| Formula | System | Functional | Remark | Distance from the attacked Zn to the leaving O [Å] | Distance from the attacked Zn to the molecule's attacking H [Å] | Distance from the molecule's attacking H to the transferred H [Å] | Distance from the leaving O to the transferred H [Å] |
|---|---|---|---|---|---|---|---|
| amorphous Zn2SiO4 | reaction Zn-O + H2 → Zn-H + H-O of one molecule with one Zn-O bond, at one 1.87 Å bond picked as typical, with the attacked Zn bonded to 4 O, and the leaving O to 1 Si and 2 Zn at angles of 111° and 127° to the bond, in the product | r2SCAN+rVV10 | a learned potential made the glass; reducing the cations instead may be far more favourable | 2.62 | 1.54 | 1.39 | 1.00 |